DFT results

Calculations on an ordered monolayer of the phosphonic acid C12H11O3P (R-PO(OH)2 → RPO3H* + ½ H2, R = biphenyl-4-yl) on bare Ni(111) (3.21 molecules per nm², 1 per cell) with rev-vdW-DF2 (remark: not checked against measurements; uncertain by about 0.2 μB) yield a coating-induced spin moment change of the ferromagnetic slab of 0.3 μB per molecule.
With rev-vdW-DF2, we obtain for an ordered monolayer of the carboxylic acid C12H24O3 (R-COOH → RCOO* + ½ H2, R = 11-hydroxyundecyl) on bare Co(0001) (4.76 molecules per nm², 1 per cell) (remark: not checked against measurements; uncertain by about 0.2 μB) a coating-induced spin moment change of the ferromagnetic slab of 0.0 μB per molecule.